Computed values

formula  system  theory  remark  shortest Ta-Ni distance [Å]  shortest Ta-Al distance [Å]  Bader charge of the Ta solute [e]  expansion normal to the boundary, relative to the clean one [Å]
Ta_Ni substitution at the Σ3 (111)[11̄0] STGB in CsCl-type NiAl  solute coverage 3.52 atoms/nm²  r²SCAN  the solute changed the boundary's structure  2.48  2.65  0.31  0.29